Calculated properties

r²SCAN run on monoclinic La6RuAu2 (No. 14) finished: states at the Fermi level = 0.99 per eV per atom
r²SCAN run on SmNi2Sb2 (P4/nmm) finished: states at the Fermi level = 0.39 per eV per atom
r²SCAN run on tetragonal ErMn2Ge2 (No. 139) finished: states at the Fermi level = 0.51 per eV per atom
r²SCAN run on cubic MgIrPdIn (No. 216) finished: states at the Fermi level = 0.38 per eV per atom
r²SCAN run on trigonal MgPuS2 (No. 164) finished: states at the Fermi level = 0.10 per eV per atom
r²SCAN run on tetragonal TiIrPt2 (No. 123) finished: states at the Fermi level = 0.58 per eV per atom
r²SCAN run on hexagonal Y6RuGa2 (No. 189) finished: states at the Fermi level = 1.03 per eV per atom
r²SCAN run on GaTi4Se8 (R-3m) finished: states at the Fermi level = 0.38 per eV per atom
r²SCAN run on Zn3GaCr8S16 (R3m) finished: states at the Fermi level = 0.24 per eV per atom
r²SCAN run on orthorhombic Ba4CuAg3 (No. 25) finished: states at the Fermi level = 0.75 per eV per atom
r²SCAN run on MnFeP2 (P21/m) finished: states at the Fermi level = 0.30 per eV per atom
r²SCAN run on tetragonal Cu5SnP (No. 123) finished: states at the Fermi level = 0.25 per eV per atom